Calculated properties

compound	space group	functional	formation energy from the elements [eV per atom]
tetragonal CrNaSe	P4/nmm, no. 129	r2SCAN+rVV10	-0.72